NH* on F-precovered Rh(111), 13.9 F nm⁻², cell cross-section 1.01 nm^2 / RPBE//rev-vdW-DF2 (remark: the same calculation in rev-vdW-DF2 missed its lab check on clean surfaces) / formation energy (against NH3(g) and H2(g)) 2.23 eV / change in adsorption energy from the clean surface (positive if weaker) 1.97 eV